{"compound": "CuPt-ordered GaAlAs2", "space_group": "R3m", "system": "-1.5% uniaxial strain along [1-100]", "method": "GFN1-xTB (tight binding)", "lowest optical phonon at the zone centre (negative if imaginary) [cm⁻¹]": 41.86}